Computed values

* rhombohedral Ga$_{3}$AlN$_{3}$P (R3m): PBEsol+D3(BJ) formation energy per atom -0.50 eV per atom
* trigonal Ag$_{5}$In$_{3}$ (P3m1), neutral vacancy on the silver sublattice (VAg) (site 2 of 5), 32-atom cell, Ag-rich: hybrid DFT (HSE06) (remark: doubtful: it includes the strain energy of another functional's geometry) E$_{form}$ 0.69 eV
* cubic In$_{3}$GaP$_{4}$ (Pm$\bar{3}$m): optB88-vdW (remark: doubtful: the cell and its end members may not have kept one structure) energy relative to the composition-weighted average of InP and GaP in their Fm$\bar{3}$m forms 28.04 meV/atom
* rhombohedral PbBi$_{2}$Po$_{4}$ (R$\bar{3}$m), 2D sheet, 2 layers: r2SCAN+rVV10 IP 4.84 eV
* trigonal Ta$_{2}$NbCN$_{2}$ (11$\bar{2}$0) surface (P3m1), 8.9 Å film: DFT-PBEsol DOS within ~0.2 eV of E$_{F}$ 0.496 states/eV per atom
* face-centered cubic Co, tungsten substitutional (WCo), 1 in 27: vdW-DF-cx (remark: doubtful: it includes the strain energy of another functional's geometry) substitutional energy 0.52 eV
* ScIn5CN5 (P1), close pair: MACE-MPA-0 (machine-learned potential) pair interaction energy (negative = attractive) -0.007 eV
* Ti$_{2}$Rh$_{3}$, slab cut parallel to the (001) plane, about 8 Å thick: r2SCAN+SOC E$_{vac}$ − E$_{F}$ 4.32 eV
* Ag6SiSO8 (I41/amd): HISS (remark: doubtful) calculated maximum gap around the Fermi energy 1.501 eV
* trigonal BaBePH (11$\bar{2}$0) surface (P3m1), 6.0 Å film: rVV10+SOC E$_{vac}$ − E$_{CBM}$ 2.69 eV
* monoclinic Cd$_{5}$Se$_{2}$Te$_{3}$ (Cm), iodine replacing selenium (ISe), 1 in 6: hybrid DFT (HSE06) calculated electronic gap between occupied and empty levels 0.000 eV
* tetragonal CsKPdH$_{4}$ (I$\bar{4}$m2), rubidium replacing cesium (RbCs), 1 in 4: DFT (r2SCAN) cell length a 6.093 angstrom, lattice constant c 8.142 angstrom, average nearest-neighbor distance at the 8-coordinate dopant site 2.916 angstrom, ΔV$_{atom}$/V$_{atom}$ -2.546 %
* tetragonal MgNi$_{3}$ (P$\bar{4}$m2), palladium replacing nickel (PdNi) (12-fold site), 11.1% Pd: DFT-PBEsol DOS within ~0.4 eV of E$_{F}$ 1.145 states/eV per atom
* monoclinic Ca$_{2}$Sn$_{2}$TeSeO$_{12}$ (C2): DFT-PBEsol (remark: doubtful) directional harmonic mean hole mass ⟨1/m$_{h}$*⟩⁻¹ 4.563 mₑ
* hexagonal Sc$_{4}$SnC$_{2}$Se (P$\bar{6}$m2), neutral vacancy on the scandium sublattice (VSc) (site 2 of 2), 32-atom cell, from the pure elements: PET-OMat-S (machine-learned potential) E$_{form}$ 5.37 eV
* CaTlTeI, sulfur replacing iodine (SI) in a sheet, 1 in 9: DFT (LDA) (remark: doubtful: it includes the strain energy of another functional's geometry) substitutional energy 1.97 eV
* monoclinic Ba$_{4}$Se$_{2}$IBr (P2/m): DFT (r2SCAN) cell length a 8.169 angstrom, length of lattice vector b 4.725 angstrom, lattice constant c 8.326 angstrom
* triclinic NbSe$_{2}$IBr (P$\bar{1}$): rVV10 lowest ω$_{opt}$(Γ) (< 0 if imaginary) 52.87 cm⁻¹
* tetragonal Ta$_{4}$Ru$_{3}$Al (110) surface (P4/mmm), 6.3 Å film: r2SCAN+D3(BJ)-ATM E$_{vac}$ − E$_{F}$ 4.46 eV
* tetragonal Ca$_{2}$Zn$_{3}$InGa$_{4}$ (P$\bar{4}$m2), neutral vacancy on the calcium sublattice (VCa), 30-atom cell: DFT-PBEsol (remark: doubtful: it relaxed to a cell whose proportions differ from the given one's by over 8%) DOS within ~0.4 eV of E$_{F}$ 0.337 states/eV per atom
* tetragonal In$_{2}$Ga$_{2}$AlAs$_{5}$ (I$\bar{4}$m2): DFT-PBEsol (remark: doubtful: the gap is so narrow that the bands may be inverted) directional harmonic mean hole mass ⟨1/m$_{h}$*⟩⁻¹ 0.051 mₑ
* CaHgI₂ (#166): WC (remark: doubtful: it relaxed to a cell whose proportions differ from the given one's by over 8%) Debye temperature (elastic) 108.6 K
* Fr2NaAsBr6 (Fm-3m): hybrid DFT (HSE06) cell volume per atom 35.6 Å^3/atom
* monoclinic Ta$_{3}$NbP$_{4}$ (Cm): DFT (r2SCAN) cell volume per atom 15.4 Å^3/atom